Simulation summary

At the LDA level, the (010) surface of ScAlN2 (Pna21) (6.8 Å film) shows an electron affinity of 2.04 eV.
According to HSE06@PBE, Li2PtF6 (P42/mnm) has a computed band gap of 4.72 eV.